a single gas-phase pair of neutral Be and Zr atoms (lowest state found, referenced to the free atoms) was studied in scalar-relativistic MP2 (remark: not checked against measurements), where its interaction energy (0.1 Å apart) equals 10962.9 eV, its interaction energy (0.125 Å apart) equals 7563.7 eV, its interaction energy (0.15 Å apart) equals 5464.2 eV, its interaction energy (0.2 Å apart) equals 3173.2 eV, its interaction energy (0.25 Å apart) equals 2056.2 eV and its interaction energy (0.3 Å apart) equals 1417.8 eV.
initially bare bixbyite In2O3(111), after replacing 10.1 O per nm² by S (1.78 nm² cell) was studied in r2SCAN+rVV10 (remark: a rebuilt layer, which a real surface needn't reach), where its number of broken back bonds in the cell equals 1.
dissociative electron attachment to gas-phase ZnH2 yielding ZnH⁻ + H was studied in B2GP-PLYP-D3(BJ)//ωB97X-D3(BJ) (remark: not checked against measurements), where its thermochemical threshold energy at 0 K equals 2.53 eV.
Within harmonic transition-state theory on rev-vdW-DF2, the reaction MoH2* + H* → MoH* + H2* on Mo(111) (remark: this method missed its lab check on barriers) is found to have a log10 of the forward rate constant in s⁻¹ (200 °C, per site at unit coverages) of 2.2, a log10 of the forward rate constant in s⁻¹ (300 °C, per site at unit coverages) of 4.3 and a log10 of the forward rate constant in s⁻¹ (400 °C, per site at unit coverages) of 5.8.
the aqueous reaction Si(OH)3-N(SiH3)2 + HF2⁻ (Si–N scission, SiN_x cluster model) (explicit solvation by 3 further H2O, 1 mol dm⁻³ etchant, by an associative mechanism) was studied in DLPNO-CCSD(T)/CBS//B3LYP-D4 plus ωB97M-V/SMD solvation (remark: this method missed its lab check), where its Gibbs energy of the product complex relative to the separated reactants (25 °C) equals -28.8 kJ/mol.
Within optB88-vdW//r2SCAN+rVV10, the reaction [C2H3O2]* + Mo(NMe2)4 → NMe2* + [C2H3O2]Mo(NMe2)3* (Mo(NMe2)4 = tetrakis(dimethylamido)molybdenum) at a full inhibitor layer of acetic acid (bound by AcOH → C2H3O2* + ½ H2; 7.4 per nm²), less one molecule per cell, on bare (110) face of tungsten (1.48 nm² supercell) (remark: not checked against measurements; a structure isn't fully relaxed; from a constrained structure, not a true saddle) is found to have a transition-state energy (relative to the separated reactants) of 6.07 eV and an activation barrier (from the adsorbed state) of 6.67 eV.
Within DD-RSH-CAM, Mn on Sn's site in rutile SnO2 in P42/mnm is found to have a distance from the Mn atom to its nearest neighbour, O (charge -1) of 1.96 Å and a displacement of the Mn atom from the lattice site (charge -1) of 0.00 Å.
Within PBE0-D3(BJ)//ωB97X-D3(BJ), the gas-phase dissociative ionization e⁻ + GeCl2(thf) → GeCl(thf) + Cl⁺ + 2 e⁻ (thf: tetrahydrofuran) (remark: not checked against measurements) is found to have a thermochemical threshold energy at 0 K of 17.09 eV.
the reaction SiCl2I* → SiClI* + Cl* on Si-terminated Mo3Si(110) was studied in r2SCAN+rVV10//rev-vdW-DF2 (remark: the same calculation in rev-vdW-DF2 missed its lab check), where its activation barrier from the adsorbed reactant equals 0.42 eV.
Within rev-vdW-DF2, the elementary step *RuCl4 + *AlH2 → *AlH2Cl + *RuCl3 on the Ru(0001) surface (remark: further bonds break past the saddle) is found to have a Ru-Cl distance in the transition state (breaking bond) of 2.44 Å, a Cl-Al distance in the transition state (forming bond) of 2.53 Å, a magnitude of the transition state's imaginary frequency (rigid slab) of 68 cm-1, a net Bader charge on the adsorbate in the transition state of -0.57 e and a zero-point correction to the forward barrier of -0.02 eV.
a wurtzite GaN(0001) film sandwiched between Ti-terminated TiN(111) electrodes under short-circuit conditions (MFM stack with abrupt interfaces, single-domain FE of 8 cation layers, rock-salt-phase TiN strained to the FE lattice) was studied in r2SCAN+rVV10 (remark: not checked against measurements; the electrode is strained by up to 6.6%; carriers spilled into the film in r2SCAN+rVV10, so barriers and fields reflect a pinned band edge, not the interface), where its out-of-plane zero-field polarization of the structure in the film's middle (counted from the layered hexagonal structure) equals 135.6 μC/cm² and its electric displacement field in the film's middle equals 137.9 μC/cm².
Al(CH3)3 on the Al-terminated (001) surface of θ-phase CuAl2 was studied in detailed balance with unit sticking on rev-vdW-DF2 (remark: this method missed its lab check on binding energies), where its log10 of the desorption rate constant in s⁻¹ (200 °C) equals 7.4, its log10 of the desorption rate constant in s⁻¹ (300 °C) equals 9.1 and its log10 of the desorption rate constant in s⁻¹ (400 °C) equals 10.2.
V_Si–P_Si in 4H-carborundum (4H polytype, charge -2, spin 1/2, on the hexagonal site of Si and the quasi-cubic site of Si, about C1 symmetry, nucleus: C with 4 Si at 1.88 to 1.90 Å, 2.92 Å from the atom with the most spin) was studied in r2SCAN on HSE06 geometries, where its net spin on the atom (in its Voronoi cell) equals 0.049 electrons.
Within unimolecular rate theory on r2SCAN-D4//PBE0-D3(BJ), gaseous SiBr2I2 (10 Pa in 100 Pa of N2) (remark: the same calculation in ωB97M-V missed its lab check on main-group rates) is found to have a log10 of an upper bound on the total one-step unimolecular decomposition rate in s⁻¹ (100 °C) of -20.3, a log10 of an upper bound on the total one-step unimolecular decomposition rate in s⁻¹ (200 °C) of -13.1, a log10 of an upper bound on the total one-step unimolecular decomposition rate in s⁻¹ (300 °C) of -8.5, a log10 of an upper bound on the total one-step unimolecular decomposition rate in s⁻¹ (400 °C) of -5.4 and a temperature at which an upper bound on the total one-step unimolecular decomposition rate reaches 0.01 s⁻¹ of 565 °C.
Si-Si bond scission by OH⁻(aq) in Si(OSiH3)2(SiH3)-SiH3 (a molecular model of Si under native oxide) (explicit solvation by 3 further H2O, 1 mol dm⁻³ etchant, by an associative mechanism) was studied in LC-ωPBE-D3(BJ)/SMD//B3LYP-D4 (remark: this method missed its lab check; rough, as its top isn't a saddle), where its Gibbs energy barrier at 25 °C (largest rise from the reactants or any minimum reached first) equals 40.9 kJ/mol and its log10 of the Eyring rate per bond in s⁻¹ (25 °C, 1 mol/L of etchant) equals 5.6.
A C atom (bonded to 2 H, C and Ga; one of 2 alike) of intact adsorbed GaEt3 on pristine (001) facet of C54-type TiSi2 (adsorbate coverage of 0.64 per nm²) was studied in r2SCAN ΔSCF on r2SCAN+rVV10 geometries (remark: its lab check passed, but had no case like this; the thin slab distorts; the surface is metastable, as it has a lower form; at best metastable, as a reacted form is lower), where its core-level C 1s binding energy (from the Fermi level, calibrated to one measured line) equals 283.82 eV.
a single Mo adatom on the Co(0001) surface whose outermost layer is one-quarter Bi was studied in transition-state theory on r2SCAN+rVV10 with RPBE's prefactor (remark: not checked against measurements; the adatom is metastable, as it's lower once it enters or rearranges the surface; the added element's arrangement is assumed), where its rate per path of hopping in the easiest direction (25 °C) equals 3.6 s⁻¹, its rate per path of hopping in the easiest direction (100 °C) equals 850 s⁻¹, its rate per path of hopping in the easiest direction (250 °C) equals 430000 s⁻¹ and its rate per path of hopping in the easiest direction (400 °C) equals 1.3e+07 s⁻¹.
A Ga atom (neighbours O at 1.81, 1.81, 1.87 and 1.99 Å; nearest metal Zn at 2.87 Å; 5.68 Å from the defect) at an O vacancy holding one H (charge 0; as H on metal; the missing O was bonded to 1 Ga and 3 Zn; nearest metals Ga at 1.8 Å, Zn at 1.9 Å, Zn at 2.2 Å, Zn at 2.7 Å and Zn at 3.3 Å) in amorphous oxide with a metal composition of In:Ga:Zn = 1:3:6 was studied in HSE06 on r2SCAN geometries (remark: not checked against measurements; a learned potential made the glass; this method's Ga and In couplings were 30 to 70% too small in two measured radicals; the isotropic part lacks core polarization; this form is never the stable one in HSE06), where its isotropic ⁶⁹Ga hyperfine coupling equals 87.0 MHz, its principal ⁶⁹Ga hyperfine value (smallest in size) equals 62.0 MHz, its principal ⁶⁹Ga hyperfine value (middle in size) equals 67.0 MHz and its principal ⁶⁹Ga hyperfine value (largest in size) equals 131 MHz.
CH3CH2CH2CH2 adsorbed on Rh(111) was studied in rev-vdW-DF2, where its net Bader charge on the adsorbate equals -0.06 e, its work function change on adsorption (one adsorbate per 1.01 nm²) equals -0.69 eV and its highest harmonic wavenumber of the adsorbate equals 3010 cm-1.
One He atom in InGaZnO4 glass (at one cell's limiting aperture, a ring window of 2 Ga, 2 Zn and 4 O atoms, centered 1.26 Å from the closest atom of the undeformed glass, nearest contact He–O 2.07 Å) was studied in PBE0-D3(BJ) on r2SCAN+rVV10 geometries (remark: not checked against measurements; a learned potential made the glass; bonds of the glass change; the energy may include a settling of the glass), where its barrier to permeation (highest point of the easiest path through the glass, relative to the free gas) equals 1.73 eV and its barrier to diffusion (highest point of the easiest path through the glass, relative to the lowest site) equals 1.51 eV.
Within LAK on r2SCAN geometries, an O atom (bonded to 3 In and 1 Zn; 2.92 Å from the defect) at an O vacancy (charge 0; the missing O was bonded to 4 Zn; nearest metals Zn at 1.5 Å, Zn at 1.8 Å, Zn at 1.9 Å, Zn at 3.2 Å and Zn at 3.3 Å) in amorphous oxide with a metal composition of In:Ga:Zn = 1:1:4 (remark: such values missed their lab check; a learned potential made the glass) is found to have a quadrupole coupling C_Q of ¹⁷O of 3.01 MHz.
(Y, H) co-doped rutile TiO2 (1 Ti-site Y and 1 interstitial H in 8 f.u.) (configuration: lowest energy found, geometry: stress-free, space group: P1, axes: ideal rutile with a ≤ b, single domain, 0 K, fixed strain) was studied in r2SCAN+rVV10 with PBEsol's Born charges and ε∞ (remark: this method missed its lab check; the cell is polar, so this may be a frozen ferroelectric's response; undoped rutile TiO2 comes out much too soft), where its mean static permittivity equals 66.1, its static permittivity along a equals 61.2, its static permittivity along b equals 65.6 and its static permittivity along c equals 71.6.
Within ωB97M-V//ωB97X-D3(BJ), dissociative electron attachment to gas-phase LaCl3 yielding LaCl2⁻ + Cl (remark: not checked against measurements) is found to have a thermochemical threshold energy at 0 K of 4.11 eV.
the gas-phase reaction SbH2(vinyl) → SbH + C2H4 was studied in CCSD(T)//PBE0-D3(BJ) (remark: not checked against measurements), where its reaction enthalpy at 298 K equals 65.7 kJ/mol.
Mg interstitial in a-Al2O3 (EF = E_CBM − Eg/2) was studied in DFT (r2SCAN) (remark: not checked against measurements; a learned potential made the glass), where its most stable charge state equals 2 e.
Within hybrid DFT (HSE06), F adatom on freestanding monolayer 1T-HfS2 (remark: the same atoms are lower as another defect; such values missed their lab check) is found to have a transition level above valence band (+1/-1) of 0.43 eV, a transition level below conduction band (+1/-1) of 1.75 eV and a transition level relative to the vacuum level (+1/-1) of -6.62 eV.
a slab model of the orthorhombic Pca21 ZrO2 (101) surface (free-standing, 4 cation layers) (polar along c, each face carrying 3 H2O per 37 Å² cell, with 1 H⁺ fewer on the positive face and 1 more on the negative face) was studied in one-shot HSE06 on r2SCAN+rVV10 orbitals and geometries (remark: this method missed its lab check; sensitive to the arrangement of H; the k-mesh can miss a band edge), where its ionisation energy (from the bulk band edge, polarization's positive face) equals 6.30 eV and its ionisation energy (from the bulk band edge, polarization's negative face) equals 6.66 eV.
The etch step (*O)3SiF + Cl(g) → (*O)2SiClF + *O• (Cl• breaking the Si-O back bond, from the Si side) on (101) face of low cristobalite (SiO2) bearing 4.9 F atoms per nm² (1.63 nm² surface cell) was studied in r2SCAN+rVV10 (remark: without the halogen atom's spin-orbit coupling), where its zero-point correction to the transition-state energy (relative to the separated reactants) equals -0.04 eV, its zero-point correction to the adsorption energy before reaction equals 0.01 eV and its zero-point correction to the reaction energy (from the separated reactants to the product) equals -0.02 eV.
Within hybrid DFT (HSE06), the point defect Zr_Sc in cubic scandium(III) oxide in Ia-3 (minimum-energy configuration at every charge state) (remark: not checked against measurements) is found to have a lowest principal value of the elastic dipole (positive if it expands the crystal) (charge +1, Fermi level at the valence band top) of 1.7 eV, a middle principal value of the elastic dipole (positive if it expands the crystal) (charge +1, Fermi level at the valence band top) of 2.0 eV and a highest principal value of the elastic dipole (positive if it expands the crystal) (charge +1, Fermi level at the valence band top) of 2.1 eV.
La2Zn17 in R-3m (structure optimized with r2SCAN) was studied in DFT (PBEsol), where its mean Fermi velocity equals 6.75 ×10⁵ m/s.
the loss of one Ir atom from Ir(SiH3) to give SiH3 in the gas phase was studied in ωB97M-V//ωB97X-D3(BJ) (remark: not checked against measurements), where its bond dissociation energy at 0 K equals 3.03 eV.
platinum interstitial embedded in the layer of an unsupported 2H-WSe2 monolayer was studied in r2SCAN+rVV10 (remark: the same atoms are lower as another defect; not checked against measurements), where its binding energy of the free neutral atom to the sheet (positive if bound) equals 1.69 eV.